Formula  Symmetry  Method  Atomic volume [A^3/atom]
K2BaSrI6  R3  PET-MAD-S 1.6 (machine-learned potential)  50.2